Calculated properties

formula & symmetry & functional & formation energy [eV atom⁻¹] \\
\hline
Cd$_4$SiGe$_3$P$_4$As$_4$ & P1 & r2SCAN & -0.17 \\
MgPbSSe & P2/m & HSE06 & -0.96 \\
MgCd$_3$SeTe$_3$ & P3m1 & HSE06 & -0.74 \\
MgRhPdZn & F-43m & PET-OMAD-S (machine-learned potential) & -0.56 \\